r²SCAN gives a neutral v_Cr center in Cr3GaHfSe8 [R3m] (26-atom supercell) a total spin moment per cell of 12.09 μ_B and a maximum spin magnetic moment on a single atom of 2.996 μ_B.
optPBE-vdW gives a neutral v_I center (site 1 of 4) in iodine [C2] (24-atom supercell) a total spin moment per cell of 0.998 μ_B and a maximum spin magnetic moment on a single atom of 0.117 μ_B.
r2SCAN+rVV10 gives a Cl_S center (site 1 of 3) in La3CrAlS7 [P6_3] (1 of 14 replaced) a total spin moment per cell of 9 μ_B and a maximum spin magnetic moment on a single atom of 3.806 μ_B.
LDA gives a neutral v_Be center in BeZnS2 [I-42d] (32-atom supercell) a total spin moment per cell of 0.000 μ_B and a maximum spin magnetic moment on a single atom of 0.000 μ_B.
AM05 gives a C_O center in ilmenite-type magnesium metasilicate (1 of 42 replaced) a total spin moment per cell of 1.999 μ_B and a maximum spin magnetic moment on a single atom of 0.753 μ_B.
LDA predicts that a neutral v_N center (next to 2 Al, 1 Ga and 1 In) in ordered In0.125Ga0.25Al0.625N [P-4m2] (32-atom supercell) has a total spin moment per cell of 0.926 μ_B and a maximum spin magnetic moment on a single atom of 0.223 μ_B.
MS0 gives an Ag_Ca center in calcium thiosilicate [Fddd] (1 of 8 replaced) a total spin moment per cell of 0.999 μ_B and a maximum spin magnetic moment on a single atom of 0.252 μ_B.
HISS gives a neutral v_C center (site 1 of 3) in CrTi3C3N [Cm] (32-atom supercell) a total spin moment per cell of 0.115 μ_B and a maximum spin magnetic moment on a single atom of 2.405 μ_B.
HSE06 predicts that a neutral Ge vacancy (next to 3 Ca and 6 Mg) in CaMgGe [P31m] (27-atom cell) (remark: doubtful) has a total spin moment per cell of 0.500 μ_B and a maximum spin magnetic moment on a single atom of 0.012 μ_B.
r²SCAN gives an Ag_Cd center in cadmium metastannate [R32] (1 of 6 replaced) a total spin moment per cell of 1.005 μ_B and a maximum spin magnetic moment on a single atom of 0.400 μ_B.
r2SCAN+rVV10 gives a Si_B center in rubidium tetracyanoborate [I4_1/a] (1 of 4 replaced) (remark: doubtful: the cell isn't fully relaxed) a total spin moment per cell of 1 μ_B and a maximum spin magnetic moment on a single atom of 0.126 μ_B.
r²SCAN predicts that an Al_Mn center in HMnNiO3 [Cmc2_1] (1 of 4 replaced) has a total spin moment per cell of 4 μ_B and a maximum spin magnetic moment on a single atom of 3.376 μ_B.